Simulation summary

Compound & Symmetry & Case & Theory & ΔE_sub [eV] \\
\hline
YSeF & P21/m & P substituting for Se (site 4 of 4), 1 in 16 & SevenNet-l3i5 (machine-learned potential) & 2.3 \\